{"formula": "Er2O2Se", "sg": "P-3m1", "xc": "HSE", "remark": "4f levels left out", "computed least direct gap [eV]": 3.19}
{"formula": "Tl2HgSiSe4", "sg": "I-42m", "xc": "HSE", "computed least direct gap [eV]": 1.43}
{"formula": "BeCdSi2P4", "sg": "I-42m", "xc": "HSE", "computed least direct gap [eV]": 1.47}
{"formula": "Li2ZnGeO4", "sg": "Pc", "xc": "HSE", "computed least direct gap [eV]": 5.09, "computed band gap with spin-orbit coupling [eV]": 5.09}
{"formula": "NaCaAsO4", "sg": "Pnma", "xc": "HSE", "computed least direct gap [eV]": 5.71}
{"formula": "SrLa3MgAlO8", "sg": "Amm2", "xc": "HSE", "computed least direct gap [eV]": 4.34, "computed band gap with spin-orbit coupling [eV]": 4.19, "density [g/cm³]": 6.21, "energy above competing phases [meV/atom]": 19}
{"formula": "Cs3AuPb4", "sg": "Pmmn", "xc": "HSE", "computed least direct gap [eV]": 1.19, "computed band gap with spin-orbit coupling [eV]": 0.89}
{"formula": "AgZn2GaSe4", "sg": "I-42m", "xc": "HSE", "computed least direct gap [eV]": 1.77, "computed band gap with spin-orbit coupling [eV]": 1.68, "density [g/cm³]": 5.37, "energy above competing phases [meV/atom]": 8}